Calculated properties

ScZr3As4 in P4/mmm / PBEsol, fully quasi-harmonic / direction-averaged CLTE (PBEsol, full QHA, T = 300 K) 10.1 10⁻⁶/K
LiCo(CO3)2 in P-31c / PBEsol, fully quasi-harmonic / direction-averaged CLTE (PBEsol, full QHA, T = 300 K) 20.7 10⁻⁶/K
Pa3ZrS4 in Pm-3m / PBEsol, fully quasi-harmonic / direction-averaged CLTE (PBEsol, full QHA, T = 300 K) 7.9 10⁻⁶/K
MgB2C2 in Pnnm / PBEsol / direction-averaged CLTE (PBEsol, full QHA, T = 300 K) 7.8 10⁻⁶/K / fraction of the positive thermal expansion canceled by negative-Grüneisen modes at room temperature (PBEsol) 0.0 %
Th2Pd2Sn in P4/mbm / PBEsol / direction-averaged CLTE (PBEsol, full QHA, T = 300 K) 11.0 10⁻⁶/K / fraction of the positive thermal expansion canceled by negative-Grüneisen modes at room temperature (PBEsol) 0.0 %
BaNi2Ge2 in C2/m / PBEsol, fully quasi-harmonic / direction-averaged CLTE (PBEsol, full QHA, T = 300 K) 14.4 10⁻⁶/K
VRuRhZn in P4/nmm / PBEsol, fully quasi-harmonic / direction-averaged CLTE (PBEsol, full QHA, T = 300 K) 8.5 10⁻⁶/K
CaLu2O4 in Fd-3m / PBEsol, fully quasi-harmonic / direction-averaged CLTE (PBEsol, full QHA, T = 300 K) 6.9 10⁻⁶/K